Computed values

Compound	System	Functional	Remark	ΔE$_{seg}$ of the lowest-energy segregation site vs. the most stable bulk Ir site (negative = favourable) [eV]
Sn at the grain boundary of a Σ7 (321)[-111] symmetric tilt bicrystal of fcc Ir	number of solute atoms per unit GB area = 1.21 nm⁻²	GGA-PBEsol	the same calculation in r2SCAN missed its lab check	-0.87